{"formula": "GaN", "case": "Re atom occupying a Ga lattice site (Re_{Ga}), charge +3, spin 1/2, about Cs symmetry", "xc": "DFT-HSE06", "net spin magnetization summed over all Ga sites [electrons]": 0.10, "net spin magnetization summed over all N sites [electrons]": 0.25, "net spin magnetization summed over all Re sites [electrons]": 0.65}